Simulation summary

compound, system, theory, remark, result
*AlBr2I → *AlBr2 + *I on the Al/Sc-terminated Al3Sc(111) facet, -, rev-vdW-DF2, this method puts whole depositions too far uphill, reaction energy (each species adsorbed separately) -0.15 eV
dissociation of adsorbed CH3C(CH2)CH2 into adsorbed CH3C(CH)CH2 and H on Mo(110), -, r2SCAN+rVV10//rev-vdW-DF2, not checked against measurements, reaction energy (each species adsorbed separately) -0.41 eV
dissociation of adsorbed CH2CH into adsorbed CH2C and H on Ru(10-11), -, rev-vdW-DF2, not checked against measurements, reaction energy (each species adsorbed separately) -0.63 eV
Ta(NH3)Cl2(ads) → Ta(NH3)Cl(ads) + Cl(ads) on ε-TaN(10-11) (N termination), -, RPBE//rev-vdW-DF2, this method puts whole depositions too far uphill, reaction energy (each species adsorbed separately) -0.38 eV
HfAl2O5 glass, "reaction Hf-O + H2O → Hf-OH + H-O of one molecule with one Hf-O bond, at one 3.89 Å bond picked for a low transition state and for a low product, with the attacked Hf bonded to 6 O, and the leaving O to 1 Al and 2 Hf at angles of 64°, 67° and 134° to the bond", r2SCAN+rVV10, this method missed its lab check on reaction energies; a learned potential made the glass; other bonds change too; the search is unsure in glasses with a metal; the molecule falls apart with next to no barrier; the attacked bond doesn't fully break; counted from a lower form of the glass, "reaction energy (from the free gas and the empty glass, negative if favourable) -1.50 eV"
reaction CoO(iPr-amd)* → CoO* + iPr-amd* on Co(0001), "iPr-amd: N,N'-diisopropylacetamidinate", rev-vdW-DF2, this method puts whole depositions too far uphill, reaction energy (each species adsorbed separately) 0.63 eV
amorphous Al2O3 film surface with an areal OH density of 7.2/nm², "reaction Mo(cht)(CO)3 → Mo(cht)(CO)2* + CO (Mo(cht)(CO)3 = tricarbonyl(cycloheptatriene)molybdenum) at a full inhibitor layer of acetylacetone (enol) (bound by Hacac + OH* → C5H7O2* + H2O; 3.6 per nm²), less one molecule per cell,, 1.11 nm² of surface per supercell", rev-vdW-DF2//r2SCAN+rVV10, not checked against measurements; one patch of a glass that a learned potential made; the slab has a lower form, reaction energy (from the separated reactants to the adsorbed products) 2.26 eV; reaction energy (from the separated reactants to the separated products) 1.98 eV
CH3NH_ads → CH3N_ads + H_ads on aluminum-terminated Al3Ti(110), -, r2SCAN+rVV10//rev-vdW-DF2, not checked against measurements, reaction energy (each species adsorbed separately) -0.07 eV
formation of CH3C(C)CH2* and NH2* from CH3C(C)(CH2)NH2* on the Mo/N-terminated (001) facet of β-phase Mo2N, -, RPBE//rev-vdW-DF2, not checked against measurements, reaction energy (each species adsorbed separately) -0.40 eV
CH3N* → CH3* + N* on the Si-terminated C54-TiSi2(111) surface, -, rev-vdW-DF2, not checked against measurements, reaction energy (each species adsorbed separately) -0.39 eV
the reaction MoOCl2* → MoOCl* + Cl* on Mo/Si-terminated tetragonal MoSi2(110), -, optB88-vdW//rev-vdW-DF2, this method puts whole depositions too far uphill, reaction energy (each species adsorbed separately) 0.05 eV
clean Si(001)-2×1 with rebonded SB steps, "reaction GeH2(g) → GeH2* (addition to dangling bonds; the Ge atom bridges the two sites) at the two atoms of the upper terrace's last dimer (bare Si and bare Si), 4.73 nm² cell", rev-vdW-DF2//r2SCAN+rVV10, "not checked against measurements; other bonds change too; the product isn't quite the equation's; the steps were kept buckled, though a level form with spins is lower in some methods", reaction energy (from the separated reactants to the product) -2.58 eV
the reaction NH* + O* → OH* + N* on Ni-terminated δ-Ni2Si(100) (axes b < a < c), -, optB88-vdW//rev-vdW-DF2, not checked against measurements, reaction energy (each species adsorbed separately) 0.51 eV
elementary step Al(CH3CH(CH2)CH3)2Cl* → Al(CH3CH(CH2)CH3)Cl* + CH3CH(CH2)CH3* on the Al termination of γ-TiAl(110), -, RPBE//rev-vdW-DF2, this method puts whole depositions too far uphill, reaction energy (each species adsorbed separately) -0.39 eV
clean Cu(111), "reaction Ru(EtCp)2 → C14H17Ru* + H* (by C-H scission; Ru(EtCp)2 = bis(ethylcyclopentadienyl)ruthenium) at a full inhibitor layer of hexanethiol (bound by HexSH → C6H13S* + ½ H2; 6.1 per nm²), less one molecule per cell,, 1.48 nm² of surface per supercell", rev-vdW-DF2//r2SCAN+rVV10, "not checked against measurements; the inhibitors move aside, over an unknown barrier", reaction energy (from the separated reactants to the adsorbed products) 2.42 eV
α-cristobalite SiO2(101) with 4.9 single silanols per nm², "reaction O-H* + Mo(NMe2)4 → O-Mo(NMe2)3* + HNMe2 (first ligand exchange), 1.63 nm² cell", r2SCAN+rVV10, not checked against measurements; a structure isn't fully relaxed, reaction energy (from the separated reactants to the separated products) -0.59 eV
"NH2/NH-terminated amorphous Si3N4 (4.3 NH2/nm², 4.3 NH/nm²)", "reaction NH2* + phenol → OPh* + NH3, 1.16 nm² of surface per supercell", optB88-vdW//r2SCAN+rVV10, not checked against measurements; its edge-sharing tetrahedra may be unusually reactive; one patch of a glass that a learned potential made; the slab has a lower form, reaction energy (from the separated reactants to the adsorbed products) -1.33 eV; reaction energy (from the separated reactants to the separated products) -0.79 eV; desorption energy of the gaseous product 0.54 eV
reaction HBr* + O* → OH* + Br* on Si-terminated Mo5Si3(110), -, RPBE//rev-vdW-DF2, not checked against measurements, reaction energy (each species adsorbed separately) -1.23 eV
the reaction Ti(NH)F3* → TiNF3* + H* on N/Ti-terminated TiN(100), -, RPBE//rev-vdW-DF2, this method puts whole depositions too far uphill, reaction energy (each species adsorbed separately) 0.87 eV
"stepped (0001) surface of 4H-SiC (bilayer step height), all other surface sites capped by H", "reaction SiH3* → SiH2* + H* (decomposition of an adsorbed fragment; the group's H moves to a surface C atom that is two bonds from its site) at two neighbouring atoms of a step's edge (C-SiH3 and bare C), slab model with a 2.62 nm² lateral cell", rev-vdW-DF2//r2SCAN+rVV10, not checked against measurements, reaction energy -0.78 eV
clean W(110), "reaction C4H12NSi* + H2O → C4H13NSi + OH* at a full inhibitor layer of bis(dimethylamino)dimethylsilane (bound by SiMe2(NMe2)2 → SiC4H12N* + C2H6N*; 1.3 per nm²), 1.48 nm² of surface per supercell", RPBE//r2SCAN+rVV10, r2SCAN+rVV10 missed its lab check on layers' densities and losses, "reaction energy (from the separated reactants to the separated products) -0.05 eV; reaction energy (from the separated reactants to the separated products, with the surface annealed) -0.21 eV"
the reaction RhHCl2* → RhCl2* + H* on Rh(111), -, r2SCAN+rVV10//rev-vdW-DF2, this method puts whole depositions too far uphill; the slab's lower magnetic state isn't used, reaction energy (each species adsorbed separately) -0.18 eV
the reaction SiCl* → Cl* + Si* on Si-terminated Mo3Si(110), -, optB88-vdW//rev-vdW-DF2, not checked against measurements, reaction energy (each species adsorbed separately) -0.07 eV
the reaction Ir(EtCp)(cod)* → Ir(EtCp)* + cod* on Al/Ir-terminated IrAl(110), "cod: 1,5-cyclooctadiene", optB88-vdW//rev-vdW-DF2, this method puts whole depositions too far uphill, reaction energy (each species adsorbed separately) -1.55 eV
Cl-covered Si(001)-2×1, "reaction H2(g) + Cl* → H* + HCl(g) (exchange with a surface group; the two bonds swap partners) at a surface Ge atom next to Si, 2.36 nm² cell", HSE06-D3(BJ)//r2SCAN+rVV10, not checked against measurements; other bonds change too, "reaction energy (from the separated reactants to the separated products) 0.52 eV; reaction energy (from the separated reactants to the adsorbed products, before desorption) 0.34 eV; desorption energy of the gaseous product 0.18 eV"
clean Pt(111), "reaction MoCl5 → MoCl4* + Cl*, 1.07 nm² of surface per supercell", optB88-vdW//r2SCAN+rVV10, not checked against measurements; its electronic state is in doubt, reaction energy (from the separated reactants to the adsorbed products) -2.50 eV